Within rev-vdW-DF2, Ni in place of one W atom in the top plane of the W(110) surface is found to have a height of Ni above the clean surface's top atoms of -0.18 Å, a displacement of Ni from the lattice site of 0.18 Å, a distance from Ni to the nearest W of 2.57 Å, a Bader charge of Ni of -0.41 e and a largest displacement of a host atom of 0.04 Å.

Ni in place of one Co atom 1.9 Å below the Co/Si-terminated CoSi2(110) surface was studied in rev-vdW-DF2, where its height of Ni above the clean surface's top atoms equals -1.96 Å, its displacement of Ni from the lattice site equals 0.03 Å, its distance from Ni to the nearest Si equals 2.30 Å, its Bader charge of Ni equals -1.04 e and its largest displacement of a host atom equals 0.14 Å.

Within rev-vdW-DF2, Ni in place of one Ta atom 0.8 Å below the Si-terminated TaSi2(10-12) surface is found to have a height of Ni above the clean surface's top atoms of -1.15 Å, a displacement of Ni from the lattice site of 0.37 Å, a distance from Ni to the nearest Si of 2.29 Å, a Bader charge of Ni of -0.33 e and a largest displacement of a host atom of 0.74 Å.

Within rev-vdW-DF2, Ni in place of one Al atom 4.7 Å below the Al-terminated θ-CuAl2(001) surface is found to have a height of Ni above the clean surface's top atoms of -4.64 Å, a displacement of Ni from the lattice site of 0.13 Å, a distance from Ni to the nearest Al of 2.47 Å, a distance from Ni to the nearest Cu of 2.62 Å, a Bader charge of Ni of -0.68 e and a largest displacement of a host atom of 0.22 Å.

Within rev-vdW-DF2, Ni in place of one Ti atom 4.2 Å below the Al-terminated γ-TiAl(110) surface (indices of the four-atom cell) is found to have a height of Ni above the clean surface's top atoms of -4.11 Å, a displacement of Ni from the lattice site of 0.05 Å, a distance from Ni to the nearest Ti of 2.73 Å, a distance from Ni to the nearest Al of 2.74 Å, a Bader charge of Ni of -1.05 e and a largest displacement of a host atom of 0.12 Å.

Pd(111) with one Pd atom 4.5 Å below the surface replaced by Ni was studied in rev-vdW-DF2 (remark: magnetic, but relaxed without spin), where its height of Ni above the clean surface's top atoms equals -4.53 Å, its displacement of Ni from the lattice site equals 0.02 Å, its distance from Ni to the nearest Pd equals 2.71 Å, its Bader charge of Ni equals 0.28 e and its largest displacement of a host atom equals 0.07 Å.

Within rev-vdW-DF2, Rh(100) with one Rh atom 3.7 Å below the surface replaced by Ni is found to have a height of Ni above the clean surface's top atoms of -3.75 Å, a displacement of Ni from the lattice site of 0.01 Å, a distance from Ni to the nearest Rh of 2.67 Å, a Bader charge of Ni of 0.17 e and a largest displacement of a host atom of 0.04 Å.

Within rev-vdW-DF2, Si-terminated NbSi2(10-12) with one Nb atom 0.7 Å below the surface replaced by Ni is found to have a height of Ni above the clean surface's top atoms of -1.12 Å, a displacement of Ni from the lattice site of 0.38 Å, a distance from Ni to the nearest Si of 2.30 Å, a Bader charge of Ni of -0.33 e and a largest displacement of a host atom of 0.78 Å.

Within rev-vdW-DF2, Ni_Ru in RuSi(110) (CsCl type, Ru/Si termination, depth 0.2 Å) is found to have a height of Ni above the clean surface's top atoms of -0.25 Å, a displacement of Ni from the lattice site of 0.08 Å, a distance from Ni to the nearest Si of 2.39 Å, a distance from Ni to the nearest Ru of 2.80 Å, a Bader charge of Ni of -0.23 e and a largest displacement of a host atom of 0.05 Å.

Ni in place of one Si atom in the top plane of the Co/Si-terminated CoSi(100) surface was studied in rev-vdW-DF2 (remark: magnetic, but relaxed without spin), where its height of Ni above the clean surface's top atoms equals -0.03 Å, its displacement of Ni from the lattice site equals 0.15 Å, its distance from Ni to the nearest Co equals 2.40 Å, its distance from Ni to the nearest Si equals 2.47 Å, its Bader charge of Ni equals -0.09 e and its largest displacement of a host atom equals 0.13 Å.